Within r2SCAN+rVV10, C12H12CdN12 [P-1, no. 2] is found to have a H 1s orbital occupancy per atom of 0.7 and a H 1s-band center vs. VBM (occupied states) of -5.52 eV.
Within r²SCAN, Na5GeP3 [P21/c] is found to have a Ge 4s orbital occupancy per atom of 1.3, a Ge 4s-band center vs. VBM (occupied states) of -9.20 eV, a Ge 4p orbital occupancy per atom of 2.5, a P 3p orbital occupancy per atom of 4.4 and a P 3p-band center vs. VBM (occupied states) of -1.46 eV.
In2Ga6Al [Cmmm] was studied in r²SCAN, where its Ga 4p orbital occupancy per atom equals 1.9, its occupied Ga 4p band center relative to the Fermi level equals -3.75 eV, its Al 3p orbital occupancy per atom equals 2.0 and its occupied Al 3p band center relative to the Fermi level equals -5.05 eV.
Within r2SCAN+rVV10, francium tantalum chloride (FrTaCl6) [C2/c, no. 15] is found to have a Ta 5d orbital occupancy per atom of 3.2, a Cl 3p orbital occupancy per atom of 5.4 and a Cl 3p-band center vs. VBM (occupied states) of -1.45 eV.
La2InGa2 intermetallic [Cmmm, no. 65] was studied in r²SCAN, where its La 5d orbital occupancy per atom equals 2.1, its occupied La 5d band center relative to the Fermi level equals -1.58 eV, its La 4f orbital occupancy per atom equals 0.1, its occupied La 4f band center relative to the Fermi level equals -1.15 eV, its In 5s orbital occupancy per atom equals 1.1 and its occupied In 5s band center relative to the Fermi level equals -5.42 eV.
Ru2NbSn intermetallic [I4/mmm, no. 139] was studied in r²SCAN, where its Sn 5p orbital occupancy per atom equals 2.7 and its occupied Sn 5p band center relative to the Fermi level equals -4.49 eV.
Within r²SCAN, lanthanum gold antimonide (LaAu3Sb2) [P-1, no. 2] is found to have a Sb 5s orbital occupancy per atom of 1.7, an occupied Sb 5s band center relative to the Fermi level of -9.80 eV, a Sb 5p orbital occupancy per atom of 3.6 and an occupied Sb 5p band center relative to the Fermi level of -3.57 eV.
Within r2SCAN+rVV10, C8HF7N2 [P32] is found to have a F 2p orbital occupancy per atom of 5.2 and a F 2p-band center vs. VBM (occupied states) of -6.07 eV.
Within r2SCAN+rVV10, Ag3Sb2F18 [P21/c] is found to have a F 2p orbital occupancy per atom of 5.6 and a F 2p-band center vs. VBM (occupied states) of -2.62 eV.
La4RhIrTe2 [P2/m] was studied in r2SCAN+rVV10, where its Ir 5d orbital occupancy per atom equals 8.1, its occupied Ir 5d band center relative to the Fermi level equals -2.50 eV, its Te 5s orbital occupancy per atom equals 1.6, its occupied Te 5s band center relative to the Fermi level equals -11.36 eV, its Te 5p orbital occupancy per atom equals 4.4 and its occupied Te 5p band center relative to the Fermi level equals -3.04 eV.
Within r2SCAN+rVV10, silver gallium telluride (AgGaTe2) [R3m, no. 160] is found to have an Ag 4d orbital occupancy per atom of 9.8, an occupied Ag 4d band center relative to the Fermi level of -4.47 eV, a Ga 4s orbital occupancy per atom of 1.2, an occupied Ga 4s band center relative to the Fermi level of -7.44 eV, a Ga 4p orbital occupancy per atom of 1.8 and a Te 5s orbital occupancy per atom of 1.7.
Within r²SCAN, Ba2AuZn intermetallic [Amm2, no. 38] is found to have a Ba 5p orbital occupancy per atom of 6.0, an occupied Ba 5p band center relative to the Fermi level of -14.38 eV, an Au 5d orbital occupancy per atom of 9.8, an occupied Au 5d band center relative to the Fermi level of -4.64 eV, a Zn 3d orbital occupancy per atom of 10 and an occupied Zn 3d band center relative to the Fermi level of -7.45 eV.
Tl2TiI5Br [I4mm, no. 107] was studied in r2SCAN+rVV10, where its Tl 6s orbital occupancy per atom equals 2.0, its Tl 6s-band center vs. VBM (occupied states) equals -4.69 eV, its Tl 6p orbital occupancy per atom equals 0.8, its Ti 3d orbital occupancy per atom equals 2.6, its Ti 3d-band center vs. VBM (occupied states) equals -2.70 eV and its I 5p orbital occupancy per atom equals 5.2.
C12H12N6O2 [P21/c] was studied in r2SCAN+rVV10, where its N 2p orbital occupancy per atom equals 3.4 and its N 2p-band center vs. VBM (occupied states) equals -3.75 eV.
Hf4AuSiC2 [P-6m2, no. 187] was studied in r²SCAN, where its Hf 5d orbital occupancy per atom equals 2.9, its occupied Hf 5d band center relative to the Fermi level equals -3.10 eV, its Au 5d orbital occupancy per atom equals 9.5, its occupied Au 5d band center relative to the Fermi level equals -4.86 eV, its Si 3p orbital occupancy per atom equals 2.8 and its occupied Si 3p band center relative to the Fermi level equals -2.93 eV.
Within r²SCAN, HfZrTiPd4As4 [Pm, no. 6] is found to have a Hf 5d orbital occupancy per atom of 3.0, an occupied Hf 5d band center relative to the Fermi level of -3.25 eV, a Zr 4d orbital occupancy per atom of 3.1, an occupied Zr 4d band center relative to the Fermi level of -2.93 eV, a Ti 3d orbital occupancy per atom of 2.9 and an occupied Ti 3d band center relative to the Fermi level of -2.20 eV.
strontium copper ruthenium oxide (Sr2CuRuO6) [I4/m, no. 87] was studied in r2SCAN+U, where its Cu 3d orbital occupancy per atom equals 9.1, its occupied Cu 3d band center relative to the Fermi level equals -3.82 eV, its Ru 4d orbital occupancy per atom equals 5.4, its occupied Ru 4d band center relative to the Fermi level equals -4.87 eV, its O 2p orbital occupancy per atom equals 5.0 and its occupied O 2p band center relative to the Fermi level equals -2.82 eV.
FeNiRh6 intermetallic [P4/mmm, no. 123] was studied in r²SCAN, where its Fe 3d orbital occupancy per atom equals 6.4, its occupied Fe 3d band center relative to the Fermi level equals -3.49 eV, its Ni 3d orbital occupancy per atom equals 8.7, its occupied Ni 3d band center relative to the Fermi level equals -2.22 eV, its Rh 4d orbital occupancy per atom equals 8.2 and its occupied Rh 4d band center relative to the Fermi level equals -2.91 eV.
UCl3·7H2O [P-1, no. 2] was studied in r2SCAN+rVV10, where its H 1s orbital occupancy per atom equals 0.4, its H 1s-band center vs. VBM (occupied states) equals -10.72 eV, its Cl 3p orbital occupancy per atom equals 5.6 and its Cl 3p-band center vs. VBM (occupied states) equals -4.80 eV.
Within r2SCAN+rVV10, C6H3N2SBr [P-1, no. 2] is found to have a S 3p orbital occupancy per atom of 3.1, a S 3p-band center vs. VBM (occupied states) of -4.08 eV, a Br 4p orbital occupancy per atom of 5.0 and a Br 4p-band center vs. VBM (occupied states) of -2.42 eV.
C8H16Au2N8Ni [C2/m, no. 12] was studied in r2SCAN+rVV10, where its N 2p orbital occupancy per atom equals 3.8, its N 2p-band center vs. VBM (occupied states) equals -5.20 eV, its H 1s orbital occupancy per atom equals 0.6 and its H 1s-band center vs. VBM (occupied states) equals -6.61 eV.
Within r2SCAN+rVV10, Cs3K2AuBi2 intermetallic [R-3m, no. 166] is found to have a Bi 6s orbital occupancy per atom of 1.8, a Bi 6s-band center vs. VBM (occupied states) of -9.61 eV, a Bi 6p orbital occupancy per atom of 4.6 and a Bi 6p-band center vs. VBM (occupied states) of -0.78 eV.
HfPd7 intermetallic [I4/mmm, no. 139] was studied in r²SCAN, where its Hf 5d orbital occupancy per atom equals 2.7, its occupied Hf 5d band center relative to the Fermi level equals -3.23 eV, its Pd 4d orbital occupancy per atom equals 9.3 and its occupied Pd 4d band center relative to the Fermi level equals -2.65 eV.
Within r²SCAN, Mn4Ni15In [P4/mmm] is found to have an In 5p orbital occupancy per atom of 2.6 and an occupied In 5p band center relative to the Fermi level of -4.13 eV.
Within r2SCAN+rVV10, tetragonal FeS is found to have a Fe 3d orbital occupancy per atom of 6.5, a Fe 3d-band center vs. VBM (occupied states) of -3.08 eV, a S 3p orbital occupancy per atom of 4.7 and a S 3p-band center vs. VBM (occupied states) of -4.30 eV.
Cs2Dy2Se3S [P3m1, no. 156] was studied in r2SCAN+rVV10, where its Cs 5p orbital occupancy per atom equals 6.0, its Cs 5p-band center vs. VBM (occupied states) equals -8.34 eV, its Dy 5d orbital occupancy per atom equals 1.8, its Se 4p orbital occupancy per atom equals 4.9, its Se 4p-band center vs. VBM (occupied states) equals -1.50 eV and its S 3p orbital occupancy per atom equals 4.9.
Within r²SCAN, Ca3ZnGe5O14 [P321, no. 150] is found to have an O 2p orbital occupancy per atom of 5.1 and an O 2p-band center vs. VBM (occupied states) of -2.97 eV.
TaNbMoFe [F-43m] was studied in r²SCAN, where its Ta 5d orbital occupancy per atom equals 3.9, its occupied Ta 5d band center relative to the Fermi level equals -2.48 eV, its Nb 4d orbital occupancy per atom equals 4.2, its occupied Nb 4d band center relative to the Fermi level equals -2.53 eV, its Mo 4d orbital occupancy per atom equals 5.4 and its occupied Mo 4d band center relative to the Fermi level equals -2.32 eV.
sodium indium bromide (Na5InBr6) [C2/m, no. 12] was studied in r2SCAN+rVV10, where its In 5s orbital occupancy per atom equals 1.9, its In 5s-band center vs. VBM (occupied states) equals -2.32 eV, its In 5p orbital occupancy per atom equals 0.9, its Br 4p orbital occupancy per atom equals 5.7 and its Br 4p-band center vs. VBM (occupied states) equals -2.59 eV.
Rb2IrCl4F2 [C2/m, no. 12] was studied in r2SCAN+rVV10, where its F 2p orbital occupancy per atom equals 5.6 and its F 2p-band center vs. VBM (occupied states) equals -4.31 eV.
calcium cadmium tin chloride (Ca2CdSnCl8) [P2/m, no. 10] was studied in r2SCAN+rVV10, where its Cd 4d orbital occupancy per atom equals 10, its Cd 4d-band center vs. VBM (occupied states) equals -7.73 eV, its Sn 5s orbital occupancy per atom equals 2.0, its Sn 5s-band center vs. VBM (occupied states) equals -4.41 eV, its Sn 5p orbital occupancy per atom equals 1.3 and its Cl 3p orbital occupancy per atom equals 5.7.
InAlSb2 [R3m] was studied in r2SCAN+rVV10, where its Sb 5p orbital occupancy per atom equals 3.6 and its Sb 5p-band center vs. VBM (occupied states) equals -2.68 eV.